{"compound": "LiVIrAl", "space_group": "F-43m", "system": "on the lattice of LiTaIrAl", "method": "r²SCAN", "theoretical band gap [eV]": 0.20}
{"compound": "CaTiGe2O7", "space_group": "C2", "system": "-1% biaxial strain in the (001) plane", "method": "vdW-DF-C09", "theoretical band gap [eV]": 3.22}
{"compound": "Mo2 Re2 S3 Te5", "space_group": "P3m1", "system": "under 2 GPa", "method": "rVV10", "theoretical band gap [eV]": 0.00}
{"compound": "Nb1 Sb2 Si2 Zr1", "space_group": "P4mm", "method": "M06-SX", "theoretical band gap [eV]": 0.00}
{"compound": "L12 Fe3Pt", "space_group": "Pm-3m", "system": "(111) in-plane biaxial strain of +1%", "method": "LDA", "theoretical band gap [eV]": 0.00}
{"compound": "Co2 Fe3 Mn3 Ni2", "space_group": "P4mm", "system": "-2.25% equibiaxial strain in (001), other strain components zero", "method": "SOGGA", "remark": "doubtful", "theoretical band gap [eV]": 0.00}
{"compound": "Li2 Na2 O2 S2 Ti1", "space_group": "C2/m", "system": "under 8 GPa", "method": "GGA-PBEsol", "theoretical band gap [eV]": 0.00}
{"compound": "Nb2RuIrO8", "space_group": "Imm2", "system": "+1.5% biaxial strain in the (001) plane, other dimensions held", "method": "HSE", "theoretical band gap [eV]": 1.44}